Task: estimate the BEEF-vdW result for Sn₄NiIr (P4/mmm, tetragonal).
Answer: density of electronic states g(E) within roughly 0.2 eV on either side of the Fermi level 0.402 states/eV per atom

Q: What does LDA give for Al₂Au₃Ta (P4/mmm, tetragonal)?
A: The density of electronic states g(E) within roughly 0.2 eV on either side of the Fermi level is 0.327 states/eV per atom.

Task: estimate the PBEsol+SOC result for Cu₄NiRh₂ (I4/mmm, tetragonal).
Answer: density of electronic states g(E) within roughly 0.2 eV on either side of the Fermi level 1.187 states/eV per atom, highest spin magnetic moment among all atomic sites 0.397 μ_B and magnitude of the largest atomic orbital magnetic moment 0.044 μ_B

Task: estimate the HSE result for CoNiS₂ (P4̄m2, tetragonal) (remark: not the ground state).
Answer: density of electronic states g(E) within roughly 0.2 eV on either side of the Fermi level 0.316 states/eV per atom, spin polarisation of the electronic states near the Fermi level 68.23 % and highest spin magnetic moment among all atomic sites 2.259 μ_B

Task: estimate the rMS-RPBEl result for AlIn₂Sc₃ (P4/mmm, tetragonal).
Answer: density of electronic states g(E) within roughly 0.2 eV on either side of the Fermi level 0.786 states/eV per atom

Q: What does WC give for molybdenum triboride (R3̄m, rhombohedral) (+2.4% equibiaxial strain in (0001), other strain components zero)?
A: The density of electronic states g(E) within roughly 0.2 eV on either side of the Fermi level is 0.124 states/eV per atom.

Task: estimate the HSE result for B₃AlPSb₃ (R3m, rhombohedral).
Answer: density of electronic states g(E) within roughly 0.2 eV on either side of the Fermi level 0.134 states/eV per atom

Task: estimate the LDA result for AuTi₃ (I4/mmm, tetragonal).
Answer: density of electronic states g(E) within roughly 0.2 eV on either side of the Fermi level 1.443 states/eV per atom